Computed values

Q: What does r2SCAN give for LaTa7O19 (space group Amm2)?
A: The ρ_calc is 8.29 g/cm³, the energy above the convex hull of competing phases is 55 meV per atom and the E_coh per atom is 7.37 eV atom⁻¹.

Task: estimate the r2SCAN result for Ba3LaLu2ScO9 (space group I4mm).
Answer: ρ_calc 6.85 g/cm³, energy above the convex hull of competing phases 5 meV per atom and E_coh per atom 6.49 eV atom⁻¹

Task: estimate the r2SCAN result for K5AlO4 (space group Pbca).
Answer: ρ_calc 2.67 g/cm³, energy above the convex hull of competing phases 42 meV per atom and E_coh per atom 3.77 eV atom⁻¹

Q: What does r2SCAN+rVV10 give for Cu3Cd6In3Sn2S14 (space group P1)?
A: The ρ_calc is 4.81 g/cm³, the energy above the convex hull of competing phases is 37 meV per atom and the E_coh per atom is 3.44 eV atom⁻¹.